Computed values

InGa2Sb3 (I-4m2, tetragonal), pressurized to 3 GPa by DFT-PBEsol (remark: without LO-TO splitting) → top zone-centre optical mode 225 1/cm
TiNbRu2 (P4/mmm, tetragonal), shear strain of +2.4% between the [100] and [001] directions by OFR2 → density of electronic states g(E) within roughly 0.2 eV on either side of the Fermi level 1.016 states/eV per atom, mean Fermi velocity ⟨vF⟩ 3.178 10⁵ m/s, energy difference ΔE with respect to the unstrained lattice 2.390 meV atom⁻¹, τ 2.097 GPa